When monoclinic ZrO2, space group P21/c, doped with lanthanum (6.25% of cation sites) and containing 1.56% compensating oxygen vacancies (Zr30La2O63 SQS supercell, one configuration, matched to the polar phase's (001) plane at -3% biaxial strain, own lowest-energy orientation) is calculated with HSE06 on r2SCAN+rVV10 geometries (remark: not checked against measurements), the highest occupied energy level vs. that of the ferroelectric Pca2_1 film, aligned on the anions is -0.05 eV and the conduction band minimum relative to that of the polar Pca21 film (aligned at the anions) is -0.09 eV.
We ran HSE06 on r2SCAN+rVV10 geometries on monoclinic ZrO2, space group P21/c, doped with zinc (3.12% of cation sites) and containing 1.56% compensating oxygen vacancies (Zr31ZnO63 SQS supercell, one configuration, matched to the polar phase's (001) plane at 0% biaxial strain, own lowest-energy orientation) (remark: not checked against measurements) and found that its highest occupied energy level vs. that of the ferroelectric Pca2_1 film, aligned on the anions is -0.14 eV and its conduction band minimum relative to that of the polar Pca21 film (aligned at the anions) is 0.12 eV.